DFT results

According to PBEsol+Gutzwiller, cubic Co7 Li1 (Im-3m) has a mass enhancement by the Gutzwiller approximation of 1.34, an electronic heat capacity coefficient γ by the Gutzwiller approximation, per formula unit of 89.5 mJ/(mol K²) and a root-mean-square local moment along one axis by the Gutzwiller approximation, on the most magnetic site of 1.48 μB.
According to PBEsol+Gutzwiller, CoPt2Se4 (Fd-3m) has a mass enhancement by the Gutzwiller approximation of 1.21, an electronic heat capacity coefficient γ by the Gutzwiller approximation, per formula unit of 12.1 mJ/(mol K²) and a root-mean-square local moment along one axis by the Gutzwiller approximation, on the most magnetic site of 1.47 μB.